When Ti8MnWCo2 (space group C2/m) is calculated with PBEsol, the density of states within about 0.4 eV of the Fermi energy is 1.307 states/eV per atom.

We ran r2SCAN on FePd3Pt5 (space group Imm2) (spins alternating (110) planes) and found that its magnetization M is 0.00 μ_B/atom.

We ran SCAN on InN (+2.25% biaxial strain in the (0001) plane) and found that its strain energy E_s is 10.35 meV per atom and its average in-plane stress (tensile positive) is 5.202 GPa.

We ran HSE06 on thortveitite (Sc2Si2O7) and found that its theoretical bandgap energy is 6.45 eV.

When AgZnIn2 (space group R-3m) (+2.4% biaxial strain in the (0001) plane) is calculated with r2SCAN, the lattice parameter a is 3.366 angstrom, the cell parameter along the c axis is 25.89 angstrom, the theoretical density is 7.900 g/cm^3, the avg. NN distance r_NN is 2.894 angstrom, the min. Ag–1NN distance is 2.923 angstrom and the distance from silver to the furthest atom in its first coordination sphere is 3.366 angstrom.

We ran r²SCAN+D3(BJ) on CH4 (space group I-43m) (at 1.5 GPa) (remark: without LO-TO splitting) and found that its highest optical phonon frequency at Γ is 3175 cm⁻¹.

When FePt3Pd8 (space group P2/m) is calculated with EAM (force field) (remark: without LO-TO splitting), the highest optical phonon frequency at Γ is 218 cm⁻¹.

We ran PBEsol on MnRu3 (space group Pmmn) and found that its V/N is 12.6 Å^3/atom.

When Y3O (space group P6322) is calculated with SevenNet-l3i5 (machine-learned potential), the Voigt–Reuss–Hill shear modulus is 13.19 GPa, the Young's modulus E in the Hill approximation is 37.70 GPa, the elastic stiffness c11 is 100.5 GPa, the elastic stiffness c12 is 81.70 GPa, the elastic stiffness c13 is 71.74 GPa and the elastic stiffness c33 is 159.4 GPa.

When Nb3CrAl2C2 (space group P3m1) is calculated with LDA, the density of states within about 0.2 eV of the Fermi energy is 0.442 states/eV per atom.

We ran PBEsol on Fe5Ir (space group Cmmm) (at 5 GPa) and found that its lattice parameter a is 4.010 angstrom, its lattice parameter b is 8.583 angstrom, its cell parameter along the c axis is 4.007 angstrom, its theoretical density is 11.35 g/cm^3, its avg. NN distance r_NN is 2.440 angstrom and its min. Ir–1NN distance is 2.484 angstrom.

We ran rVV10 on C4H5F2NO2 (space group P21/c) (at 1.5 GPa) and found that its electron effective mass is 3.44 m_e.